amorphous SiO2 with 4.1 OH per nm², reaction O-H* + Ru(EtCp)2 → O-Ru(EtCp)* + EtCpH (Ru(EtCp)2 = bis(ethylcyclopentadienyl)ruthenium) at a full inhibitor layer of butanoic acid (bound by nPrCOOH + OH* → C4H7O2* + H2O; 3.4 per nm²), less one molecule per cell,, 1.45 nm² cell, gas at 10 Pa; transition-state theory on optB88-vdW//r2SCAN+rVV10 (remark: not checked against measurements; one patch of a glass that a learned potential made; the separated products may be too high; the slab has a lower form; with estimated vibrations); Arrhenius desorption energy E_des of the gaseous product, T = 250 °C 1.26 eV; 250 °C desorption rate constant of the gaseous product, as log10(k/s⁻¹) 5.6